Simulation summary

Crystal  Space group  Functional  Density of states within about 0.2 eV of the Fermi level [states/eV per atom]  Mean Fermi velocity [10⁵ m/s]
ordered IrGe0.5Si0.5  P4/mmm, No. 123  SCAN  0.432  6.563